First-principles data

- erythrite (Co3(AsO4)2·8H2O): r²SCAN+U+rVV10 magnetic moment 0.08 μB per atom
- CrPaO5 (C2, monoclinic): r²SCAN magnetic moment 0.00 μB per atom